Formula & Case & Method & Remark & Result \\
\hline
Si(OEt)4 adsorbed on bare Ru(0001) & coverage 0.99 per nm², intact & r2SCAN+rVV10 & this method missed its lab check & E$_{ad}$ (negative values indicate attraction to the surface) -2.06 eV \\
acetylacetone (enol) adsorbed on fluorinated monoclinic HfO2(-111), with 18.3 F per nm² & coverage 0.76 per nm², intact & ωB97M-V//r2SCAN+rVV10 & not checked against measurements; the surface is metastable, as it has a lower form; a bond of the surface opens & E$_{ad}$ (negative values indicate attraction to the surface) -1.68 eV \\
Mo(NMe2)4 adsorbed on Si(100)-(2×1), with one Cl on each dimer atom & coverage 0.85 × 10¹⁴ cm⁻², molecular state & RPBE-D3//r2SCAN+rVV10 & not checked against measurements; the gap nearly closes, so it's sensitive to the cell and method & E$_{ad}$ (negative values indicate attraction to the surface) -1.01 eV \\
atomic F adsorbed on bare amorphous Al2O3 & coverage 0.90 per nm² & ωB97M-V//r2SCAN+rVV10 & not checked against measurements; one small patch, and a learned potential made the glass; a bond of the surface opens & E$_{ad}$ (negative values indicate attraction to the surface) -2.87 eV; adsorption energy referenced to half a gas-phase F$_{2}$ molecule -2.06 eV \\